Computed values

HfTeSe4 (P2/m) | HSE06 | calculated band gap 1.17 eV
Lu8Bi7O28(AsO4) (C2) | r2SCANh | calculated band gap 2.06 eV
wurtzite-derived Mg2SbN3 | G0W0 with spin-orbit coupling | calculated band gap 3.09 eV
Cu2InTe3 (Cc) | HSE06 | calculated band gap 0.00 eV
K2ZnI4 (P21/m) | HSE06 | calculated band gap 4.19 eV
LaGd7Mo12O48 (Cm) | r²SCAN | calculated band gap 4.02 eV
TlGe3SbTe5 (R3m), start: r²SCAN | GW (G₀W₀@r2SCAN) | calculated band gap 0.67 eV
HfGeO4 (I41/a) | an optimally tuned hybrid with spin-orbit coupling | calculated band gap 6.99 eV
Ag2InGaO4 (P2/m) | HSE06 | calculated band gap 1.71 eV
ZnInAlO4 (Cmcm) | HSE06 | calculated band gap 3.34 eV
CuCdAlTe3 (Cm) | r2SCAN+rVV10 | calculated band gap 0.99 eV
Mg4Te3S (P-43m) | r2SCAN+rVV10 | calculated band gap 2.53 eV
Er2OsAl4Si2 (I4/mmm) | r²SCAN (remark: 4f levels left out) | calculated band gap 0.00 eV
Ba24BiSc23O60 (Pm) | HSE06 | calculated band gap 3.65 eV
AgGaTeSe (I2_12_12_1) | HSE06 | calculated band gap 1.28 eV
BaSi6ON8 (Imm2) | DD-r2SCANH with spin-orbit coupling | calculated band gap 6.69 eV
In2TeSe4 (I4/m) | DD-r2SCANH with spin-orbit coupling | calculated band gap 2.18 eV
BaCa2O3 (P-3m1) | DD-RSH-CAM with spin-orbit coupling | calculated band gap 5.21 eV
AgAsSe2 (P-1), no spin | r2SCANh | calculated band gap 0.81 eV; vs expt.: AgAsSe2 (rocksalt (B1), Fm-3m): band gap = 0.9 eV
HgCdTeSe (R3m) | r2SCANh | calculated band gap 0.45 eV
Li7TaO6 (R3) | HSE06 | calculated band gap 6.12 eV
calcium titanate-type MgAl2O4 | HSE06 | calculated band gap 7.13 eV
Re3Se7Br7 (P31c) | HSE06 | calculated band gap 2.12 eV
BaSrLaBiO6 (P-1) | HSE06 | calculated band gap 3.68 eV